| Compound | Symmetry | Theory | Shear modulus [GPa] | Young's modulus [GPa] |
|---|---|---|---|---|
| LiCr(CO3)2 | R-3 | DFT (r2SCAN) | 55 | 135 |
| NaTi₂O₂ | R3̄m | DFT (r2SCAN) | 99 | 239 |
| rhombohedral RbGeBr3 | R3m | DFT (r2SCAN) | 6 | 15 |
| Mn₃Ru | I4/mmm | DFT (r2SCAN) | 72 | 183 |